Simulation summary

| Compound | Space group | Case | Theory | Remark | Result | experiment |
|---|---|---|---|---|---|---|
| anticotunnite Mg$_{2}$Si | - | - | DFT-r2SCAN | - | D$_{calc}$ 2.17 g/cm^3; energy above the lowest-energy combination of other phases 89 meV atom⁻¹; crystal binding energy relative to isolated atoms 2.81 eV per atom; density of states at the Fermi level 0.12 per eV per atom | Mg2Si (cubic, Fm-3m): density = 1.94 g/cm³ (298 K) |
| B2 RuV | - | (211) surface plane | r²SCAN+rVV10 | - | workfunction 4.2 eV | - |
| H–Si(NH)–O–Si(O)–OCH3 dimers at −1% strain | - | - | VASP (PBE, half hole) | - | N 1s core-level shift -1.71 eV; right-atom Si 2p core level shift 2.10 eV | - |
| Ga3AlAs4 | P63mc | - | the study of doping limits (r²SCAN+rVV10, against HSE06's band edges) | - | p-type doping limit relative to the valence band maximum -0.95 eV; E$_{C}$ − E$_{F}$ at the n-type doping limit -0.08 eV | - |
| Rb2Zn3S4 | Ibam | - | DFT-HSE06 | - | theoretical bandgap 3.8 eV | - |
| Mn4Ni5Sb4 | P-4m2 | - | DFT-r2SCAN | - | D$_{calc}$ 7.96 g/cm^3; energy above the lowest-energy combination of other phases 41 meV atom⁻¹; crystal binding energy relative to isolated atoms 3.88 eV per atom; density of states at the Fermi level 0.41 per eV per atom | - |
| K$_{4}$TeI$_{2}$ | P$\bar{3}$m1 | - | r²SCAN+rVV10 | - | cell volume per atom 49 A^3/atom | - |
| Ni$_{2}$Ca | P6/mmm | - | DFT-r2SCAN | - | E$_{form}$ 0.0 eV per atom | - |
| PtAg$_{2}$O$_{2}$ | P$\bar{3}$m1 | - | DFT-r2SCAN | - | E$_{form}$ -0.2 eV per atom | - |
| SrCu | R-3m | - | DFT-r2SCAN | - | cell volume per atom 31 A^3/atom | - |
| C in Al8Ga28N36 | - | - | VASP (PBE+U) | - | energy of the defect level above the VB edge 1.021 eV; PL energy 2.31 eV; coefficient of radiative electron capture 0.413 10⁻¹³ cm³/s | - |
| PaCsO$_{3}$ | Fd$\bar{3}$m | (100) surface plane, another cut | r²SCAN+rVV10 | may be polar | specific surface energy 2.4 J m⁻² | - |
| Nb$_{2}$CH$_{2}$ | P$\bar{3}$m1 | - | DFT-r2SCAN | - | D$_{calc}$ 7.14 g/cm^3; crystal binding energy relative to isolated atoms 5.51 eV per atom; density of states at the Fermi level 0.36 per eV per atom | - |
| Tl$_{3}$BS$_{3}$ | R3m | - | r²SCAN+rVV10 | - | magnetic moment per atom 0.0 μB/atom | - |
| crystal of BAs with beryllium doping of 10^18.78 per cm³, thermally annealed at 700 °C following 900 °C growth at anion share 0.5 under hydrogen at 10^−1 bar | - | - | HSE (25% exact exchange, 33% in cubic BN) defect energies in mass action | - | log₁₀ of the free-hole density n$_{h}$ in cm⁻³ 18.78; log10 dopant solubility [cm^-3] 19.02; supersaturation in energy terms -0.115 eV | - |
| ThCeN$_{2}$ | R$\bar{3}$m | - | DFT-PBE | - | cell volume per atom 17 A^3/atom | - |
| Sn$_{4}$Pb$_{5}$Te$_{10}$ | C2/m | - | DFT-PBEsol | - | D$_{calc}$ 7.48 g/cm^3; density of states at the Fermi level 0.11 per eV per atom | - |
| IrCuTl$_{2}$Cl$_{6}$ | R3 | - | r²SCAN+rVV10 | - | D$_{calc}$ 6.12 g/cm^3; energy above the lowest-energy combination of other phases 21 meV atom⁻¹; crystal binding energy relative to isolated atoms 3.36 eV per atom | - |
| Mo$_{2}$O$_{5}$Cl$_{2}$ | C2 | - | r²SCAN+D4 | - | D$_{calc}$ 3.68 g/cm^3 | - |
| Ra5Sc4O11 | Cc | - | DFT-r2SCAN | - | magnetic moment per atom 0.0 μB/atom | - |
| IrCa$_{3}$C | Immm | - | r²SCAN+rVV10 | - | E$_{form}$ -0.2 eV per atom | - |
| ScYSrO$_{4}$ | P4$_{1}$22 | - | DD-r²SCANH with spin-orbit coupling | - | lowest direct band-to-band transition energy minus band gap in DD-r2SCANH 0.00 eV | - |
| CuI-based alloy (CuBr fraction: 20%, dopant: Se, doping level: 10^16.5/cm³, growth temp.: 350 °C, anion share: 0.81) | - | - | VASP (PBEsol with hybrid band edges) | - | log₁₀ of the free-hole density n$_{h}$ in cm⁻³ 18.93; log10 of the compensating charge density in e/cm³ 18.41; log10 dopant solubility [cm^-3] 18.84; supersaturation in energy terms -0.151 eV | - |
| CaPd6Pb | P4/mmm | - | DFT-r2SCAN | - | magnetic moment per atom 0.0 μB/atom | - |
| BaCN$_{2}$ | Pa$\bar{3}$ | - | r²SCAN+rVV10 | - | E$_{form}$ -1.0 eV per atom | BaCN2 (phase not stated): formation enthalpy = -63.6 kcal/mol (298 K) |
| Ga-doped Ge (10^19.8 cm⁻³) grown at 600 °C | - | - | HSE (25% exact exchange in Si, 33% in Ge) defect energies with mass action | an upper limit | log10 of the compensating charge density in e/cm³ 12 | - |
| BeB2O4 | R-3 | - | DFT-HSE06 | - | theoretical smallest direct band-gap energy E$_{g}$,dir 9.61 eV | - |
| Si: the Si(001) surface with 1 Cl, 1 Ge and 3 Si added, structure 3bd5d1 | - | - | Our DFT code (PBEsol) | - | energy change from the start -0.30 eV | - |
| crystal of AlP with beryllium doping of 10^16.4 per cm³, thermally annealed at 375 °C following 725 °C growth at anion share 0 under hydrogen at 10^−1.5 bar | - | - | VASP (PBEsol with hybrid band edges) | - | log₁₀ of the free-hole density n$_{h}$ in cm⁻³ 15.29; log10 of the compensating charge density in e/cm³ 16.16; supersaturation in energy terms -0.118 eV | - |
| Ni$_{2}$KAs$_{2}$ | C2/m | (11$\bar{2}$) surface plane, no spin | DFT-r2SCAN | - | workfunction 3.9 eV | - |
| Pt$_{5}$Si$_{2}$ | I4/mcm | - | DFT-r2SCAN | - | D$_{calc}$ 16.61 g/cm^3; crystal binding energy relative to isolated atoms 5.98 eV per atom; density of states at the Fermi level 0.09 per eV per atom | - |
| Ir2TiSn | Fm-3m | - | DFT-r2SCAN | - | D$_{calc}$ 14.20 g/cm^3; crystal binding energy relative to isolated atoms 6.00 eV per atom; density of states at the Fermi level 0.409 per eV per atom | - |